| formula | space group | case | functional | remark | result | experiment |
|---|---|---|---|---|---|---|
| monoclinic Hf4S5Te3 | Pm | - | r²SCAN+D3(BJ) | - | density of states within about 0.4 eV of the Fermi level 0.115 states/eV per atom | - |
| trigonal HfW3Se7Te | P3m1 | - | rVV10 | - | density of states within about 0.4 eV of the Fermi level 0.177 states/eV per atom; shear modulus (Hill average) 26.13 GPa; Young's modulus (Hill average) 66.11 GPa; elastic constant C11 143.1 GPa; elastic constant C12 43.60 GPa; elastic constant C13 12.48 GPa | - |
| monoclinic Al2B4As3P3 | Cm | - | LDA | - | density of states within about 0.4 eV of the Fermi level 0.073 states/eV per atom | - |
| orthorhombic Ta2Al3Co3 | C222 | - | LAK | doubtful | density of states within about 0.4 eV of the Fermi level 0.494 states/eV per atom; spin polarisation near the Fermi level 9.34 %; largest spin moment on one atom 1.852 μB | - |
| tetragonal HfCoPt2 | P4/mmm | - | HISS | - | density of states within about 0.4 eV of the Fermi level 0.216 states/eV per atom; spin polarisation near the Fermi level 0.11 %; largest spin moment on one atom 1.819 μB | - |
| tetragonal Y8Si5C | I-4 | -1.2% biaxial strain in the (001) plane | r²SCAN+SOC | - | density of states within about 0.4 eV of the Fermi level 0.336 states/eV per atom; energy relative to the unstrained cell 3.952 meV/atom; mean in-plane stress, positive in tension -2.329 GPa | - |
| hexagonal Ba2Ga3Si | P6/mmm | - | optB86b-vdW | - | density of states within about 0.4 eV of the Fermi level 0.506 states/eV per atom | - |
| rhombohedral GeSi11C2 | R3m | -2.4% uniaxial strain along [0001] | PBEsol | - | density of states within about 0.4 eV of the Fermi level 0.118 states/eV per atom; energy relative to the unstrained cell 6.904 meV/atom; uniaxial stress, positive in tension -5.302 GPa | - |
| monoclinic Ga2Al4N5As | Cm | - | HSE06 | - | density of states within about 0.4 eV of the Fermi level 0.021 states/eV per atom | - |
| triclinic Au5Sn | P-1 | - | LDA | - | density of states within about 0.4 eV of the Fermi level 0.329 states/eV per atom | - |
| trigonal GaAl5N5P | P3m1 | +3% biaxial strain in the (0001) plane, other dimensions held | PBEsol | - | density of states within about 0.4 eV of the Fermi level 0.062 states/eV per atom; energy relative to the unstrained cell 24.01 meV/atom; mean in-plane stress, positive in tension 10.10 GPa | - |
| L12 Cu3Al | Pm-3m | - | r2SCAN | - | density of states within about 0.4 eV of the Fermi level 0.291 states/eV per atom | - |
| hexagonal Ga2Sb | P63/mmc | - | TM | - | density of states within about 0.4 eV of the Fermi level 0.332 states/eV per atom | - |
| orthorhombic CuAl | Pmma | on the lattice of AgAl | LDA | - | density of states within about 0.4 eV of the Fermi level 0.282 states/eV per atom; highest zone-centre vibration of the computed cell 192.6 cm⁻¹ | - |
| hexagonal Ba2CuAu | P63/mmc | - | r2SCAN | - | density of states within about 0.4 eV of the Fermi level 0.743 states/eV per atom; highest zone-centre vibration of the computed cell 133.5 cm⁻¹; energy of mixing from BaCu and BaAu in the P63/mmc structure -44.28 meV/atom | - |
| Mg3Cu3S4Te2 | P3m1 | - | SCAN | - | density of states within about 0.4 eV of the Fermi level 0.573 states/eV per atom | - |
| tetragonal Mg4Mn4Si3Ge | I4mm | - | r²SCAN+rVV10 | not the ground state | density of states within about 0.4 eV of the Fermi level 0.503 states/eV per atom; spin polarisation near the Fermi level -17.84 %; largest spin moment on one atom 2.616 μB | - |
| monoclinic Cu4SnPbTe6 | Cm | - | PBEsol | - | density of states within about 0.4 eV of the Fermi level 0.381 states/eV per atom; shear modulus (Hill average) 16.85 GPa; Young's modulus (Hill average) 45.63 GPa; highest zone-centre vibration of the computed cell 186.3 cm⁻¹; energy of mixing from Cu2SnTe3 and Cu2PbTe3 in the Imm2 structure -1.043 meV/atom; Poisson's ratio (Hill average) 0.354 | - |
| tetragonal Rh6CuNiAl4 | I4/mmm | -2.25% biaxial strain in the (100) plane | PBEsol | - | density of states within about 0.4 eV of the Fermi level 0.687 states/eV per atom; spin polarisation near the Fermi level -24.36 %; largest spin moment on one atom 0.864 μB; energy relative to the unstrained cell 18.26 meV/atom; mean in-plane stress, positive in tension -10.56 GPa | - |
| monoclinic In3Bi2 | C2/m | - | r²SCAN+SOC | - | density of states within about 0.4 eV of the Fermi level 0.443 states/eV per atom | - |
| AlB2-type MnB2 | - | - | MN15-L | - | density of states within about 0.4 eV of the Fermi level 0.097 states/eV per atom; largest spin moment on one atom 3.556 μB | ordered moment = 2.6 μB (for Mn, 77 K) |
| orthorhombic HfTi2CN | Imm2 | - | WC | - | density of states within about 0.4 eV of the Fermi level 0.438 states/eV per atom | - |
| orthorhombic V5NbC2N4 | Amm2 | on the lattice of Ta5NbC2N4 | r2SCAN | - | density of states within about 0.4 eV of the Fermi level 0.401 states/eV per atom | - |
| cubic VMo3 | Fm-3m | - | PBEsol | - | density of states within about 0.4 eV of the Fermi level 0.559 states/eV per atom; shear modulus (Hill average) 111.7 GPa; Young's modulus (Hill average) 293.6 GPa; highest zone-centre vibration of the computed cell 279.4 cm⁻¹; energy of mixing from Mo and V in the Im-3m structure -96.67 meV/atom; Poisson's ratio (Hill average) 0.314 | - |
| orthorhombic HfNi2Ga | Immm | - | HSE06 | - | density of states within about 0.4 eV of the Fermi level 0.466 states/eV per atom | - |
| monoclinic Zr2InAs | Cm | - | HSE06 | - | density of states within about 0.4 eV of the Fermi level 0.401 states/eV per atom | - |
| W3Ta8Mo | Immm | at 8 GPa | N12 | - | density of states within about 0.4 eV of the Fermi level 0.916 states/eV per atom | - |
| hexagonal CrNiP | P-62m | - | r2SCAN | - | density of states within about 0.4 eV of the Fermi level 0.435 states/eV per atom; spin polarisation near the Fermi level 31.35 %; highest zone-centre vibration of the computed cell 379.5 cm⁻¹; largest spin moment on one atom 3.021 μB | - |
| orthorhombic BaCoIrAs2 | F222 | - | BLYP | - | density of states within about 0.4 eV of the Fermi level 0.687 states/eV per atom | - |
| tetragonal HfPd2Al | I4/mmm | - | LDA (VWN) | - | density of states within about 0.4 eV of the Fermi level 0.545 states/eV per atom | - |
| orthorhombic Mn4Zn3GaGe4 | Amm2 | - | PBEsol | - | density of states within about 0.4 eV of the Fermi level 0.447 states/eV per atom; spin polarisation near the Fermi level -21.71 %; largest spin moment on one atom 2.099 μB | - |
| rhombohedral Pd2PtTe6 | R-3 | - | LDA | - | density of states within about 0.4 eV of the Fermi level 0.467 states/eV per atom; energy of mixing from PdTe2 and PtTe2 in the P-3m1 structure 2.073 meV/atom | - |